First-principles data

monoclinic Ba1 Mg2 Pb3 S6 (C2/m) by MACE-MPA-0+D3(BJ) (machine-learned potential) => lowest optical phonon frequency at Γ (imaginary shown as negative) 35.71 cm^-1
tetragonal Cu1 Ir2 Ta1 (I4/mmm), -0.8% biaxial strain parallel to (001) by PBEsol => lowest optical phonon frequency at Γ (imaginary shown as negative) 135.2 cm^-1
orthorhombic C1 Cr1 (Cmcm) by PBEsol => lowest optical phonon frequency at Γ (imaginary shown as negative) 204.0 cm^-1
monoclinic Br1 Cl3 Fr6 H2 (Cm), -1.5% biaxial strain parallel to (100) by r2SCAN => lowest optical phonon frequency at Γ (imaginary shown as negative) 20.09 cm^-1, average ε_∞ 2.642, isotropically averaged refractive index n(λ → ∞) 1.625
tetragonal Ru2 Si2 Yb1 (I4/mmm) by MACE-MPA-0 (machine-learned potential) => lowest optical phonon frequency at Γ (imaginary shown as negative) 81.14 cm^-1
orthorhombic Ba3 O7 Sn2 (Cmmm), +2% biaxial strain parallel to (001) by PBEsol => lowest optical phonon frequency at Γ (imaginary shown as negative) 30.27 cm^-1, average ε_∞ 4.492, isotropically averaged refractive index n(λ → ∞) 2.119
rhombohedral Se1 Te2 (R3m), +1.2% biaxial strain parallel to (0001) by r2SCAN+D3(BJ) => lowest optical phonon frequency at Γ (imaginary shown as negative) 74.97 cm^-1
monoclinic Ca1 In1 Li1 S3 (C2/m) by r2SCAN => lowest optical phonon frequency at Γ (imaginary shown as negative) 77.21 cm^-1, average ε_∞ 5.901, isotropically averaged refractive index n(λ → ∞) 2.429
NiSi2 (Fm-3m), +2.4% biaxial strain in the (111) plane by HSE06 => lowest optical phonon frequency at Γ (imaginary shown as negative) 278.2 cm^-1
tetragonal Bi1 Br1 Ca4 Te2 (I4/mmm) by PBEsol => lowest optical phonon frequency at Γ (imaginary shown as negative) 48.68 cm^-1
hexagonal Au1 In1 Y1 (P-62m), in the YPdIn lattice by PBEsol => lowest optical phonon frequency at Γ (imaginary shown as negative) 76.56 cm^-1
cubic Fe3 Si1 (Fm-3m) by r2SCAN => lowest optical phonon frequency at Γ (imaginary shown as negative) 238.3 cm^-1
monoclinic Pb6 S3 Se1 Te2 (C2/m), [010], [100] shear strain component = +5.4% by PET-OMat-S (machine-learned potential) => lowest optical phonon frequency at Γ (imaginary shown as negative) -47.10 cm^-1
cubic Ru1 Ta1 V1 W1 (F-43m) by LDA => lowest optical phonon frequency at Γ (imaginary shown as negative) 172.7 cm^-1
orthorhombic Al1 B1 Ga3 Sb5 (Imm2) by PBEsol => lowest optical phonon frequency at Γ (imaginary shown as negative) 42.95 cm^-1, κ_l,avg (300 K) 15.37 W m-1 K-1, isotopically pure lattice thermal conductivity κ_pure at room temperature, averaged over x, y and z 15.74 W m-1 K-1
tetragonal Ag1 Li1 Se4 Si1 Zn1 (I-4) by PET-MAD-S 1.6+D3(BJ) (machine-learned potential) => lowest optical phonon frequency at Γ (imaginary shown as negative) 52.07 cm^-1
tetragonal Al1 Mn1 Mo1 (P4/nmm) by r2SCAN => lowest optical phonon frequency at Γ (imaginary shown as negative) 131.5 cm^-1
tetragonal Au1 Li1 Si2 Sr1 (I-4m2) by HSE06 => lowest optical phonon frequency at Γ (imaginary shown as negative) 94.31 cm^-1
orthorhombic Se2 Te1 Y2 (Immm) by PET-OMAD-S+D3(BJ) (machine-learned potential) => lowest optical phonon frequency at Γ (imaginary shown as negative) 28.36 cm^-1
monoclinic Ag1 Ba1 Bi1 S3 (P2₁/m) by PBEsol => lowest optical phonon frequency at Γ (imaginary shown as negative) 37.47 cm^-1
cubic Nb1 Ni1 Sn1 (F-43m) by HSE12s => lowest optical phonon frequency at Γ (imaginary shown as negative) 201.3 cm^-1
monoclinic Mo1 Nb3 W4 (Cm) by PET-MAD-S 1.6 (machine-learned potential) => lowest optical phonon frequency at Γ (imaginary shown as negative) 127.2 cm^-1
orthorhombic Ir1 Ti1 (Cmmm), +0.75% biaxial strain parallel to (001) by r2SCAN => lowest optical phonon frequency at Γ (imaginary shown as negative) 99.13 cm^-1
orthorhombic Ba1 O3 Zn2 (Immm) by PBEsol => lowest optical phonon frequency at Γ (imaginary shown as negative) 86.76 cm^-1, average ε_∞ 4.887, isotropically averaged refractive index n(λ → ∞) 2.211